Simulation summary

Task: estimate the HSE06 result for F_O in a-InGaZnO$_{4}$ (averaged over 4 sites where the replaced O was coordinated by 2 Ga and 1 Zn) (remark: a learned potential made the glass; not checked against measurements).
Answer: reaction energy for filling the oxygen vacancy with ½F$_{2}$ (charge state 0 → +1, Fermi level at the CBM, negative if favorable) -4.44 eV and reaction energy for filling the oxygen vacancy with ½F$_{2}$ (charge state +2 → +1, Fermi level at the CBM, negative if favorable) -4.24 eV